Crystal & Symmetry & Theory & Room-temperature resistivity [μΩ cm] \\
\hline
Au2PtIn & I4/mmm & PBEsol & 12 \\
CoIrSi2Y & I-4m2 & PBEsol & 18 \\